Q: What does PET-OMAD-S (machine-learned potential) give for D019 Al$_3$Ti?
A: The atomic volume is 15.4 Å^3/atom.

Q: What does r²SCAN give for HfWSn (space group I4/mmm)?
A: The atomic volume is 20.2 Å^3/atom.

Q: What does r²SCAN give for MgZn2Sb2 (space group P-3m1)?
A: The atomic volume is 23.4 Å^3/atom.

Task: estimate the r²SCAN result for chalcopyrite N$_2$SiZn (+2% isotropic strain within the (110) plane).
Answer: atomic volume 10.5 Å^3/atom

Task: estimate the HSE result for tetragonal Ir$_2$RhV (space group P4/mmm) (+2% isotropic strain within the (110) plane).
Answer: atomic volume 13.9 Å^3/atom

Task: estimate the rVV10 result for orthorhombic ClGeH$_3$ (space group Cmc2$_1$) (at 6 GPa).
Answer: atomic volume 12.1 Å^3/atom

Task: estimate the PET-OMat-S (machine-learned potential) result for monoclinic Au$_5$Ta (space group P2/m).
Answer: atomic volume 17.9 Å^3/atom

Q: What does HSE give for rhombohedral HgMg$_2$Te$_5$Zn$_2$ (space group R3m)?
A: The atomic volume is 32.2 Å^3/atom.